Simulation summary

| formula | system | theory | remark | result |
|---|---|---|---|---|
| hydroxylated monoclinic HfO2(001), with 7.6 bridging OH per nm² | intact adsorbed PH3, coverage 0.95 per nm² | r2SCAN on r2SCAN+rVV10 geometries | - | change in the vacuum energy level from the adsorbate-free to the adsorbate-covered surface -0.45 eV |
| Q³ α-cristobalite SiO2(101) surface (4.9 SiOH nm⁻²) | band of the antisymmetric deformation of CH3 bonded to N (the higher in wavenumber of 2 such; one mode per cell) at the reacting site before the step O-Hf(NEtMe)(OH)2* + H2O → O-Hf(OH)3* + HNEtMe (earlier: Hf(NEtMe)4 binds at O-H and loses NEtMe as HNEtMe, then H2O replaces the grafted group's NEtMe with OH, releasing HNEtMe (twice)), computational cell 1.6 nm² in area | GGA-PBEsol | such values missed their lab check in r2SCAN+rVV10 | ν̃_harm 1438 cm⁻¹ |